Computed values

SrPd₂P₄ (100) in I4/mmm, No. 139, 6.9 Å film by HSE06 (remark: doubtful) -> work function 4.33 eV
Zr4CuAs in P4/mcc, (101) surface, 6.2 Å film by LDA -> work function 3.34 eV
CaZn₂GaAl (100) in I4̄m2, No. 119, 6.1 Å film by LDA -> work function 3.54 eV
Hf2CoNi6, (001) film, about 12 Å thick (on the ordered crystal's own axes), with Pd for the outermost Ni by PBEsol -> work function 4.99 eV
Ti₈C₂N (001) in C2/m, No. 12, 9.0 Å film by OFR2 -> work function 4.36 eV
tetragonal antiperovskite Li₂HOCl, 2D slab, 5 layers by r2SCAN+rVV10 (remark: doubtful) -> work function 8.87 eV
Au₂Ag₃ (010) in Immm, No. 71, 6.1 Å film by MS-B86bl -> work function 4.44 eV
ZrTi₆Ge₄ (0001) in R3̄m, No. 166, 21.1 Å film by PBEsol -> work function 4.73 eV
Mg5La2Sc in I4/mmm, (100) surface, 10.0 Å film by PBEsol (remark: doubtful: the cells may differ in a second way, such as a distortion that only some of them made, so their differences needn't come from the stated change) -> work function 3.50 eV
Pd₂Ag₇ (0001) in P3̄1m, No. 162, 13.9 Å film by HSE06 (remark: doubtful) -> work function 4.23 eV
GaSn2Bi in I-42d, (110) surface, 9.1 Å film by PBEsol -> work function 4.16 eV
WMo4Si3 in I4/mcm, (101) surface, 6.6 Å film by r2SCAN -> work function 4.39 eV
Hf2NiZnN in P4/nmm, (100) surface, 11.9 Å film by HSE06 -> work function 3.74 eV
SrPdAuSn2 in P4/nmm, (100) surface, 7.0 Å film by HSEsol -> work function 3.85 eV
Ca₂AgN (001) in Cmcm, No. 63, 9.8 Å film by vdW-DF-C09 -> work function 2.38 eV
IrRh2In3 in Cmmm, (010) surface, 19.7 Å film by r2SCAN -> work function 4.69 eV
ZrW₄Mo₅ (101) in P4/mmm, No. 123, 9.3 Å film by rev-vdW-DF2 -> work function 3.91 eV
AgAs2 in P21/c, (001) surface, 3.9 Å film by r2SCAN+D3(BJ) -> work function 5.11 eV
CaNbB₄ (112̄0) in P6/mmm, No. 191, 4.6 Å film by HSE06 -> work function 3.58 eV
HfAuIn (112̄0) in P6̄m2, No. 187, 7.0 Å film by r2SCAN -> work function 4.38 eV
Ta5Pt in Cmmm, (010) surface, 20.2 Å film by r2SCAN -> work function 4.66 eV
Sc₅S₂ (001) in C2/c, No. 15, 12.4 Å film by HSE06 -> work function 3.36 eV
Heusler TiFe₂Ga (110), 8.1 Å film by r2SCAN -> work function 4.45 eV
CoPdNi₄ (112̄0) in P3m1, No. 156, 5.1 Å film by AM05 -> work function 4.19 eV
ScNiAl₄ (110) in P2₁/m, No. 11, 11.4 Å film by LDA -> work function 4.23 eV
LaIrRhSnP (100) in P4/nmm, No. 129, 8.2 Å film by HSE06 -> work function 3.95 eV
Ni2AuCu8 in C2/m, (001) surface, 5.5 Å film by r2SCAN -> work function 4.48 eV
SrTl₃ (111) in Pm3̄m, No. 221, 11.3 Å film by r2SCAN (remark: doubtful: the cells may differ in a second way, such as a distortion that only some of them made, so their differences needn't come from the stated change) -> work function 3.30 eV
Hf₂ZrIrN (110) in Cmcm, No. 63, 6.2 Å film by r2SCAN+rVV10+SOC -> work function 3.11 eV
Ca₅Zn₄Ge, film, in (110) orientation,, about 10 Å thick (on the ordered crystal's own axes) by rev-vdW-DF2 -> work function 3.23 eV
PdNi₂Zn₃ (110) in P4/mmm, No. 123, 3.9 Å film by HSE06 -> work function 4.33 eV
Ta₄Nb₃ (0001) in R3̄m, No. 166, 13.2 Å film by HSE06 -> work function 3.93 eV